According to MACE-MPA-0 (machine-learned potential), Tl6AsPO8 [#143] has a formation energy of -1.45 eV/atom.

According to SevenNet-l3i5 (machine-learned potential), KAg2PO3S [Cm] has a formation energy of -1.26 eV/atom.

According to PET-OMat-S (machine-learned potential), ordered SnS1.75Se0.25 [#160] (1.5 GPa) has a mean lattice thermal conductivity at 300 K of 5.683 W/(m K), a lattice thermal conductivity across the c axis at 300 K of 5.548 W/(m K), a lattice thermal conductivity along the c axis at 300 K of 5.952 W/(m K) and a mean lattice thermal conductivity at 300 K with a single isotope of each element of 5.784 W/(m K).

According to TPSSh, PbZn3Te4 [P-43m] has a calculated band gap of 0.50 eV.